Computed values

With r2SCAN, we obtain for orthorhombic YbPtSi (No. 62) a formation enthalpy of -1.16 eV per atom.
With r2SCAN, we obtain for YScGeSe (R3m) a nearest-neighbour bond length d(Sc–Ge) of 2.73 Å, a nearest-neighbour bond length d(Sc–Se) of 2.85 Å and a nearest-neighbour bond length d(Y–Ge) of 2.85 Å.